intermetallic Au3CuBi4 (space group P2/m, monoclinic) / LDA / average DOS within approximately ±0.2 eV of the Fermi level: 0.406 states/eV per atom
SnGe9 (space group R3m), -1.2% uniaxial strain along [1-100] / PBEsol (remark: doubtful: the k-mesh, or the interpolation on it, may be too coarse) / average DOS within approximately ±0.2 eV of the Fermi level: 0.046 states/eV per atom
intermetallic RhRu2Ag (space group P3m1, trigonal), on the lattice of RhCo2Ag / PW91 / average DOS within approximately ±0.2 eV of the Fermi level: 1.032 states/eV per atom / mean Fermi speed: 3.789 10⁵ m/s
MnTe (space group P63/mmc), at 3 GPa / PBEsol (remark: doubtful) / average DOS within approximately ±0.2 eV of the Fermi level: 0.508 states/eV per atom